First-principles data

Compound & Space group & Case & Method & Remark & Result \\
\hline
zinc-blende carborundum & - & vacancy on the Si sublattice (V_Si), total spin moment of 2 μB in the 0 charge state and 3 μB in the -1 charge state, with a metastable structure in the 0 charge state & HISS + one-dimensional multiphonon theory with HSE06 coupling & may be a broken-symmetry spin state; other routes probably dominate; depends on where the coupling is taken; such values missed their lab check badly, and real capture can be far faster & σ_n (direct multiphonon, 300 K, q = 0) 2.1e-20 cm² \\
ordered Hf0.5Zr0.5O2 & Pc & Y-for-Hf substitution (Y_Hf), net magnetization 1 μB (q = 0), 0 μB (q = -1) & HSE06 + one-dimensional multiphonon theory & the same atoms are lower as another defect; the host also self-traps holes; from an extrapolated curve; near or past the s-wave limit, so it only shows fast capture; such values missed their lab check badly, and real capture can be far faster & hole trapping cross-section at 300 K, direct multiphonon mechanism, trap charge -1 before capture 5.6e-14 cm²; hole trapping cross-section at 150 K, direct multiphonon mechanism, trap charge -1 before capture 6.2e-14 cm²; hole trapping cross-section at 450 K, direct multiphonon mechanism, trap charge -1 before capture 5.1e-14 cm²; C_p (300 K, direct multiphonon capture, defect charge q = -1 before capture) 4.1e-07 cm³/s; local Arrhenius activation energy of the cross-section for capturing a hole at charge -1, near 300 K 0.00 eV \\
diamond (carbon) & - & substitutional Be atom (Be_C), net magnetization 1 μB (q = -1), 0 μB (q = -2) & DD-r2SCAN + one-dimensional multiphonon theory with HSE06 coupling & from an extrapolated curve; other routes probably dominate; such values missed their lab check badly, and real capture can be far faster & hole trapping cross-section at 300 K, direct multiphonon mechanism, trap charge -2 before capture 2.1e-21 cm² \\
monoclinic hafnium dioxide & - & vacancy on the O sublattice neighboring a F-for-O substitution (V_O–F_O), 4-fold Hf-coordinated O site (mean distance 2.20 Å) and 3-fold Hf-coordinated O site (mean distance 2.08 Å), total magnetic moment 1 μB for q = 0 and 0 μB for q = -1 & DD-r2SCAN + one-dimensional multiphonon theory with HSE06 coupling & near or past the s-wave limit, so it only shows fast capture; such values missed their lab check badly, and real capture can be far faster & σ_n (direct multiphonon, 300 K, q = 0) 3.3e-14 cm² \\
indium gallium zinc oxide (InGaZnO4) & P2/m & vacancy on the In sublattice neighboring a Li-for-Zn substitution (V_In–Li_Zn), cation-ordered structure, In site coordinated by 6 O, average distance 2.19 Å, total magnetic moment 2 μB for q = -2 and 1 μB for q = -3 & r2SCAN + one-dimensional multiphonon theory with HSE06 coupling & one charge is never the lowest (negative U); the pair isn't bound at some charges; from an extrapolated curve; such values missed their lab check badly, and real capture can be far faster & σ_n (direct multiphonon, 300 K, q = -2) 2.8e-20 cm² \\
beta-trisilicon tetranitride & P6_3/m & B-for-Si substitution (B_Si), net magnetization 1 μB (q = 0), 0 μB (q = -1) & r2SCAN + one-dimensional multiphonon theory with HSE06 coupling & from an extrapolated curve; near or past the s-wave limit, so it only shows fast capture; such values missed their lab check badly, and real capture can be far faster & hole trapping cross-section at 300 K, direct multiphonon mechanism, trap charge -1 before capture 1.2e-13 cm² \\
zinc-blende gallium(III) arsenide & - & P-for-Ga substitution (P_Ga), total spin moment of 1 μB in the +1 charge state and 0 μB in the 0 charge state, with a metastable structure in the 0 charge state & r2SCAN + one-dimensional multiphonon theory with HSE06 coupling & the same atoms are lower as another defect; other routes probably dominate; such values missed their lab check badly, and real capture can be far faster & σ_n (direct multiphonon, 300 K, q = +1) 6.4e-14 cm² \\
wurtzite gallium(III) nitride & P6_3mc & Mo interstitial (Mo_i), total spin moment of 2 μB in the +4 charge state and 3 μB in the +3 charge state, with a metastable structure in the +4 charge state & r2SCAN + one-dimensional multiphonon theory with HSE06 coupling & one charge would lose its carrier to a band; from an extrapolated curve; other routes probably dominate; such values missed their lab check badly, and real capture can be far faster & σ_n (direct multiphonon, 300 K, q = +4) 3.9e-22 cm² \\
diamond cubic elemental silicon & - & substitutional Te atom neighboring a substitutional Au atom (Te_Si–Au_Si), net magnetization 2 μB (q = +1), 1 μB (q = 0) & r2SCAN + one-dimensional multiphonon theory with HSE06 coupling & the spin is unsure; the carrier changes its orbital on the way; a real capture probably passes through an excited state; from an extrapolated curve; other routes probably dominate; such values missed their lab check badly, and real capture can be far faster & σ_n (direct multiphonon, 300 K, q = +1) 3.4e-19 cm² \\
baddeleyite (zirconium oxide) & - & F interstitial (F_i), total spin moment of 2 μB in the +1 charge state and 1 μB in the 0 charge state, with a metastable structure in the 0 charge state & HISS + one-dimensional multiphonon theory with HSE06 coupling & the same atoms are lower as another defect; the host also self-traps holes; from an extrapolated curve; near or past the s-wave limit, so it only shows fast capture; such values missed their lab check badly, and real capture can be far faster & hole trapping cross-section at 300 K, direct multiphonon mechanism, trap charge 0 before capture 2.3e-14 cm² \\
zinc-blende Si0.5Ge0.5 & - & S-for-Si substitution (S_Si), ordered alloy, total magnetic moment 1 μB for q = +1 and 0 μB for q = 0 & HISS + one-dimensional multiphonon theory with HSE06 coupling & from an extrapolated curve; other routes probably dominate; such values missed their lab check badly, and real capture can be far faster & σ_n (direct multiphonon, 300 K, q = +1) 5.3e-19 cm² \\
β-gallia & C2/m & Te-for-O substitution (Te_O), on O bonded to 3 Ga at 1.91 Å on average, magnetization 1 μB per cell at charge +1 and 0 μB per cell at charge 0 & HISS + one-dimensional multiphonon theory with HSE06 coupling & one charge is never the lowest (negative U); the host also self-traps holes; from an extrapolated curve; such values missed their lab check badly, and real capture can be far faster & hole trapping cross-section at 300 K, direct multiphonon mechanism, trap charge 0 before capture 7.5e-22 cm² \\
quartz (silicon dioxide) & P3_221 & Na interstitial (Na_i), net magnetization 0 μB (q = +1), 1 μB (q = 0) & r2SCAN + one-dimensional multiphonon theory with HSE06 coupling & one charge is never the lowest (negative U); one vibration describes it poorly; from an extrapolated curve; other routes probably dominate; such values missed their lab check badly, and real capture can be far faster & σ_n (direct multiphonon, 300 K, q = +1) 3.1e-24 cm² \\
c-indium sesquioxide & - & vanadium-for-In substitution, on In bonded to 6 O at 2.19 Å on average, magnetization 1 μB per cell at charge +1 and 2 μB per cell at charge 0 & HISS + one-dimensional multiphonon theory with HSE06 coupling & the carrier changes its orbital on the way; other routes probably dominate; such values missed their lab check badly, and real capture can be far faster & σ_n (direct multiphonon, 300 K, q = +1) 2e-15 cm² \\
zinc-blende gallium(III) phosphide & - & Au-for-Ga substitution (Au_Ga), net magnetization 3 μB (q = +1), 2 μB (q = 0) & r2SCAN + one-dimensional multiphonon theory with HSE06 coupling & the spin is unsure; a lower electronic state was found; one charge would lose its carrier to a band; such values missed their lab check badly, and real capture can be far faster & hole trapping cross-section at 300 K, direct multiphonon mechanism, trap charge 0 before capture 7.8e-16 cm² \\
alpha-aluminium oxide & R-3c & vacancy on the O sublattice (V_O), net magnetization 0 μB (q = 0), 1 μB (q = -1) & HSE06 + one-dimensional multiphonon theory & one charge is never the lowest (negative U); from an extrapolated curve; such values missed their lab check badly, and real capture can be far faster & σ_n (direct multiphonon, 300 K, q = 0) 1.4e-21 cm²; σ_n (direct multiphonon, 150 K, q = 0) 1.8e-24 cm²; σ_n (direct multiphonon, 450 K, q = 0) 3e-20 cm²; nonradiative electron capture coefficient at 300 K, direct multiphonon emission, for a center initially in charge state 0 2.7e-14 cm³/s; activation energy of the electron capture cross-section near 300 K, charge state 0 0.22 eV \\